DFT results

InLiSe2 (space group I41/amd)
functional: LDA
remark: doubtful: it includes the strain energy of another functional's geometry
ΔEf: -0.78 eV/atom

Co2Ga2Sn (space group P-3m1), (0001) surface, 9.7 Å film
functional: r2SCAN+rVV10
electronic density of states near the Fermi level (within about 0.2 eV): 0.698 states/eV per atom

(11-20)-oriented CCrMoN surface (space group P3m1), slab thickness = 7.0 Å
functional: HSE
electronic density of states near the Fermi level (within about 0.2 eV): 0.333 states/eV per atom

GeTi2, (10-10) film, ~12 Å thick
functional: GGA-PBEsol
work function Φ: 4.14 eV

Zr3InN (space group Cmcm), neutral In vacancy, 30-atom cell
functional: WC
electronic density of states near the Fermi level (within about 0.4 eV): 0.661 states/eV per atom

Al12Ti (space group Im-3)
functional: LDA
mean atomic volume: 16.3 Å³ per atom

(110)-oriented AlIrMn2 surface (space group F-43m), slab thickness = 6.2 Å
functional: r²SCAN
mean nearest-neighbour distance: 2.586 angstrom
height difference between the highest and lowest nuclei in the film: 4.590 angstrom
minimum interatomic distance: 2.502 angstrom

Zr2N2O (space group C2/m), neutral Zr vacancy (5-fold site), 30-atom cell
functional: r2SCAN+rVV10
net μ_spin per cell: 2 Bohr magnetons
highest spin magnetic moment among all atomic sites: 0.435 Bohr magnetons

BiSc5Se4 (space group Immm)
functional: SevenNet-0 (machine-learned potential)
remark: without LO-TO splitting
highest Γ-point phonon frequency: 242 1/cm

(110)-oriented AgCuInSc surface (space group F-43m), slab thickness = 13.8 Å
functional: GGA-PBEsol
electronic density of states near the Fermi level (within about 0.2 eV): 0.531 states/eV per atom

As2MnSc6 (space group P-62m)
functional: MS1
electronic density of states near the Fermi level (within about 0.4 eV): 0.769 states/eV per atom

rhombohedral GaLaO3 (space group R-3c), cadmium incorporated on the lanthanum sublattice, site fraction 1/8
functional: r²SCAN
remark: doubtful
net μ_spin per cell: 0.915 Bohr magnetons